Computed values

Formula	Symmetry	Case	Functional	Distance between Ga and its 4 nearest P neighbours [Å]	Stretching force constant between gallium and each of its 4 nearest phosphorus atoms [eV/Å²]
zinc-blende InP	F-43m	Ga on In's site, neutral	r2SCAN	2.41	4.8